Calculated properties

formula & symmetry & functional & reflectance (450 nm) [%] & reflectance (550 nm) [%] & reflectance (633 nm) [%] & reflectance (650 nm) [%] \\
\hline
LaPtGe & Imm2 & r2SCAN meta-GGA & 48 & 45 & 44 & 45 \\
Pd12AgAl3 & P4/mmm & r2SCAN meta-GGA & 58 & 63 & 64 & 64 \\
tetragonal Ti2ON & P4/mmm, tetragonal & r2SCAN meta-GGA & 73 & 84 & 88 & 89 \\
Ba2Ca2Sb2F & I4/mmm & r2SCAN+rVV10 & 31 & 31 & 27 & 27 \\
monoclinic TiSbS2 & C2/c, monoclinic & r2SCAN meta-GGA & 38 & 49 & 53 & 54 \\
tetragonal YMgZr2N & P4/mmm, tetragonal & r2SCAN meta-GGA & 44 & 46 & 47 & 47 \\
hexagonal YAu2In & P6_3/mmc, hexagonal & r2SCAN meta-GGA & 45 & 47 & 45 & 44 \\
orthorhombic Mg2NiAu8 & Immm, orthorhombic & r2SCAN meta-GGA & 61 & 71 & 73 & 73 \\
tetragonal HfCuSi & I4/mmm, tetragonal & r2SCAN meta-GGA & 46 & 47 & 48 & 48 \\
monoclinic CaSc2Zr3N6 & C2/m, monoclinic & r2SCAN meta-GGA & 20 & 6 & 18 & 34 \\
tetragonal Cu4Au4Zn & I4/mmm, tetragonal & r2SCAN meta-GGA & 50 & 65 & 81 & 83 \\
tetragonal Ti6ZnAl & P4/mmm, tetragonal & r2SCAN meta-GGA & 51 & 55 & 57 & 58 \\
BaMgGa2Al2 & P-3m1 & r2SCAN meta-GGA & 61 & 60 & 58 & 58 \\
orthorhombic CaYNi2 & Amm2, orthorhombic & r2SCAN meta-GGA & 54 & 51 & 54 & 54 \\
Ti4InC3 & P63/mmc & r2SCAN meta-GGA & 45 & 51 & 53 & 54 \\
tetragonal In4SnTe3 & I4/mcm, tetragonal & r2SCAN+rVV10 & 65 & 65 & 67 & 67 \\
Co3NiPt4 & I4/mmm & r2SCAN meta-GGA & 65 & 64 & 66 & 65 \\
monoclinic Sr4Pd2Al3 & C2/m, monoclinic & r2SCAN meta-GGA & 45 & 55 & 64 & 65 \\
ScHf3Zr3 & P63/m & r2SCAN meta-GGA & 57 & 59 & 57 & 56 \\
La2Rh3AgGe4 & P-4m2 & r2SCAN meta-GGA & 42 & 44 & 52 & 53 \\
tetragonal NiRhZn2 & P4/mmm, tetragonal & r2SCAN meta-GGA & 55 & 57 & 58 & 59 \\
tetragonal ScMg2 & I4/mmm, tetragonal & r2SCAN meta-GGA & 55 & 51 & 55 & 56 \\
orthorhombic V6Si5 & Ibam, orthorhombic & r2SCAN meta-GGA & 49 & 52 & 53 & 53 \\
monoclinic Ca3Mg7Pt4 & C2/m, monoclinic & r2SCAN meta-GGA & 60 & 69 & 70 & 70 \\